First-principles data

amorphous InGaZnO4 (cooled at 270 K/ps), O atom (bonded to 1 In and 3 Zn; 3.48 Å from the defect) at interstitial H (charge -1; as a hydroxyl; nearest metals Zn at 2.4 Å, Ga at 2.4 Å, Ga at 2.5 Å, In at 2.7 Å and Zn at 2.7 Å) by r2SCAN (remark: such values missed their lab check; a learned potential made the glass; the structure isn't a minimum in HSE06; it may ionize in a larger cell; metals trap two of the electrons, and in HSE06 such forms are almost never as stable as charge +1; the sign means little, as η is near 1) → NQCC C_Q for ¹⁷O -1.00 MHz, EFG asymmetry parameter η 0.97